DFT results

SiH(NH<sub>2</sub>) insertion step at the H<sub>3</sub>Si–NH<sub>2</sub> bond by OrbMol (a learned potential, on PBE0 structures) -> binding energy of the complex 34.80 kJ/mol, insertion barrier 13.96 kJ/mol, reaction energy -152.45 kJ/mol
SiF<sub>2</sub> insertion step at the H<sub>3</sub>Si–PH<sub>2</sub> bond by CCSD(T) at the basis limit -> binding energy of the complex 12.95 kJ/mol, insertion barrier 85.64 kJ/mol, reaction energy -127.39 kJ/mol
C(OCH<sub>3</sub>)<sub>2</sub> insertion step at the H<sub>3</sub>Si–PH<sub>2</sub> bond by MP2 (PySCF) -> binding energy of the complex 12.43 kJ/mol, insertion barrier 43.48 kJ/mol, reaction energy -125.90 kJ/mol
AlH insertion step at the H<sub>3</sub>Ge–OH bond by HSE06 (PySCF) -> binding energy of the complex 57.68 kJ/mol, insertion barrier -40.73 kJ/mol, reaction energy -262.85 kJ/mol